EAM (force field) gives AgAl2CuTi2 (P-6m2) (remark: doubtful: it relaxed to a cell whose proportions differ from the given one's by over 8%; without LO-TO splitting) a highest optical phonon frequency at Γ of 287 cm⁻¹.